Calculated properties

| compound | space group | system | method | remark | ionization energy [eV] |
|---|---|---|---|---|---|
| CrVO4-type InPO4 | Cmcm | (112) surface | r2SCAN | - | 8.18 |
| TlPa₃O₈ | R3̄m, No. 166 | (0001) face | r²SCAN+rVV10 | - | 6.03 |
| PbO | P4/nmm | (001) surface | r2SCAN | - | 4.40 |
| Ca26ZrC27Se9 | P-6m2 | (11-20) surface | r2SCAN | - | 2.89 |
| LuAg₃Sb₂S₆ | R3̄, No. 148 | (101̄1) face | r²SCAN+rVV10 | - | 5.56 |
| Al3SbP2 | Cc | (010) surface | r²SCAN+rVV10 | - | 5.50 |
| In₃Al₇Sb₁₀ | Cm, No. 8 | (0 1 0) face | r²SCAN+rVV10 | - | 5.09 |
| Ge₂TeBr₂ | R3̄m, No. 166 | (0001) face | r²SCAN+rVV10 | - | 6.00 |
| RbGa₃O₅ | Pmma, No. 51 | (0 1 1) face | r2SCAN | - | 5.12 |
| BaLa₂O₄ | R3̄m, No. 166 | (011̄5) face | r²SCAN+U | - | 4.39 |
| MgAl₃SnN₅ | C222₁, No. 20 | (1 0 1) face | r2SCAN | - | 5.13 |
| CsCuWTe4 | I-4 | (100) surface | r²SCAN+rVV10 | - | 4.80 |
| La₂(O₂)₃ | R3̄c, No. 167 | (112̄0) face | r2SCAN | - | 5.76 |
| Cd₂GeTe₄ | I4̄, No. 82 | (1 0 0) face | r2SCAN | - | 5.01 |
| SrNd₂Co₂ThO₈ | P4/mmm, No. 123 | (1 0 2) face | r2SCAN | 4f levels left out | 3.84 |
| BaZnH₄ | Pnma, No. 62 | (0 0 1) face | r2SCAN | - | 5.30 |